Calculated properties

We ran PBE+D3 on BiSbS2I2 (space group Pmn2_1, #31) and found that its electron effective mass is 0.33 m_e. When BaSr2Zr2SnO9 (space group Cmmm) is calculated with DFT (PBEsol), the electron effective mass is 0.52 m_e.